{"compound": "Ni4Fe", "space_group": "C2/m", "system": "(100) surface, 7.2 Å film", "method": "EAM (force field)", "surface energy σ [J m⁻²]": 1.96}
{"compound": "IrTiSi2", "space_group": "P2_1/m", "system": "(001) surface, 18.1 Å film", "method": "PET-OMat-S (machine-learned potential)", "surface energy σ [J m⁻²]": 1.83}
{"compound": "Hf2Y2O7", "space_group": "C2/m", "system": "(010) surface, 4.7 Å film", "method": "MACE-MPA-0 (machine-learned potential)", "surface energy σ [J m⁻²]": 1.35}
{"compound": "NiPdCo", "space_group": "I4mm", "system": "(110) surface, 3.7 Å film", "method": "PBEsol", "surface energy σ [J m⁻²]": 2.26}
{"compound": "YTe", "space_group": "P6_3/mmc", "system": "(11-20) surface, 4.2 Å film", "method": "MACE-MPA-0 (machine-learned potential)", "surface energy σ [J m⁻²]": 0.54}
{"compound": "wurtzite AlAs", "space_group": "P63mc", "system": "(11-20) surface, 8.1 Å film", "method": "PBEsol", "remark": "doubtful: it includes the strain energy of another functional's geometry", "surface energy σ [J m⁻²]": 0.72}
{"compound": "Pt2Mo", "space_group": "Immm", "system": "(001) surface, 16.7 Å film", "method": "MEAM (force field)", "surface energy σ [J m⁻²]": 2.65}
{"compound": "WC-type NbN", "space_group": "P-6m2", "system": "(11-20) surface, 5.9 Å film", "method": "PET-MAD-S 1.6 (machine-learned potential)", "surface energy σ [J m⁻²]": 3.23}